According to DFT (PBEsol), a neutral Al vacancy in rhombohedral LaAlO3 (R-3c) (40-atom cell) has a net spin magnetisation per cell of 2.999 Bohr magnetons and a largest on-site spin moment of 0.203 Bohr magnetons.
According to revPBE+D3, a substitutional C impurity at the N site (C_N) (site 2 of 2) in beta-N4Si3 (P63/m, hexagonal) (12.5% C) has a net spin magnetisation per cell of 1 Bohr magnetons and a largest on-site spin moment of 0.551 Bohr magnetons.
According to DFT (PBEsol), a neutral missing N atom (v_N) (next to 1 Si) in N8Si3Zr3 (R3, rhombohedral) (28-atom cell) has a net spin magnetisation per cell of 1 Bohr magnetons and a largest on-site spin moment of 0.188 Bohr magnetons.
At the DFT (PBEsol) level, a neutral N vacancy (site 3 of 4) in Ge2SiN4 (Cc) (28-atom cell) (remark: doubtful) shows a net spin magnetisation per cell of 1 Bohr magnetons.
According to r2SCAN meta-GGA, a substitutional Sb impurity at the S site (Sb_S) (site 1 of 2) in SSeW (P-6m2, hexagonal) (1 in 12) (remark: doubtful) has a net spin magnetisation per cell of 0.013 Bohr magnetons and a largest on-site spin moment of 0.002 Bohr magnetons.
According to r²SCAN+rVV10, Fe substituting for Zn (next to 3 S and 1 Se) in Zn2SeS (P3m1) (1 in 16) has a net spin magnetisation per cell of 4 Bohr magnetons and a largest on-site spin moment of 3.353 Bohr magnetons.
At the SCAN level, a substitutional Bi impurity at the Se site (Bi_Se) in S3SeW2 (Pmm2, orthorhombic) (1 in 4) (remark: doubtful: the moment doesn't fit the electron count, so bands are partly filled on this k-mesh) shows a net spin magnetisation per cell of 0.815 Bohr magnetons and a largest on-site spin moment of 0.161 Bohr magnetons.
According to PW91, a substitutional Ge impurity at the Sb site (Ge_Sb) (6-fold site) in a sheet of Sb2Se3 (12.5% Ge) (remark: doubtful) has a net spin magnetisation per cell of 0.332 Bohr magnetons and a largest on-site spin moment of 0.062 Bohr magnetons.
According to PBE+D3(BJ), a substitutional Ga impurity at the Ge site (Ga_Ge) (site 2 of 4) in GeN4Si2 (P1, triclinic) (1 in 4) (remark: doubtful: the moment doesn't fit the electron count, so bands are partly filled on this k-mesh) has a net spin magnetisation per cell of 0.509 Bohr magnetons and a largest on-site spin moment of 0.197 Bohr magnetons.
At the DFT (PBE) level, a neutral missing P atom (v_P) in BeLiP (P4/nmm, tetragonal) (48-atom cell) (remark: doubtful) shows a net spin magnetisation per cell of 0.111 Bohr magnetons and a largest on-site spin moment of 0.005 Bohr magnetons.
According to DFT (PBEsol), a substitutional Bi impurity at the Se site (Bi_Se) (next to 3 Hg and 1 Zn) in HgSe2Zn (P3m1, trigonal) (1 in 16) (remark: doubtful: the moment doesn't fit the electron count, so bands are partly filled on this k-mesh) has a net spin magnetisation per cell of 0.669 Bohr magnetons and a largest on-site spin moment of 0.145 Bohr magnetons.
According to LDA+U, a substitutional Fe impurity at the Ga site (Fe_Ga) (site 1 of 4) in 4H-GaSe (12.5% Fe) (remark: doubtful: the moment doesn't fit the electron count, so bands are partly filled on this k-mesh) has a net spin magnetisation per cell of 3.579 Bohr magnetons and a largest on-site spin moment of 3.223 Bohr magnetons.
According to DFT (PBE), a substitutional Pb impurity at the Ga site (Pb_Ga) in AlGaO3 (R32, rhombohedral) (1 in 8) has a net spin magnetisation per cell of 0.926 Bohr magnetons and a largest on-site spin moment of 0.244 Bohr magnetons.
At the DFT (PBE) level, neutral interstitial H (H_i) in La4O12Ti3 (R-3, rhombohedral) (38-atom cell) (remark: doubtful) shows a net spin magnetisation per cell of 1 Bohr magnetons.
According to r²SCAN+D3(BJ), a substitutional Pb impurity at the Ga site (Pb_Ga) in AlGaN2 (R3m, rhombohedral) (1 in 7) has a net spin magnetisation per cell of 0.926 Bohr magnetons and a largest on-site spin moment of 0.114 Bohr magnetons.
According to DFT (PBEsol), a substitutional Al impurity at the Si site (Al_Si) (site 2 of 2) in Ge3N8Si3 (C2, monoclinic) (1 in 6) has a net spin magnetisation per cell of 0.999 Bohr magnetons and a largest on-site spin moment of 0.082 Bohr magnetons.